crystal	system	functional	remark	C_Q(¹¹⁵In) [MHz]
amorphous InGaZnO4 of low density (5.53 g/cm³)	In atom (bonded to 6 O; 3.83 Å from the defect) at interstitial H (charge -1; as H on metal; nearest metals Zn at 1.6 Å, Ga at 2.0 Å, Zn at 3.0 Å, Zn at 3.1 Å and In at 3.2 Å)	HSE06 on r2SCAN geometries	such values missed their lab check, which had only other elements; a learned potential made the glass; usually not the lowest form at this charge	-221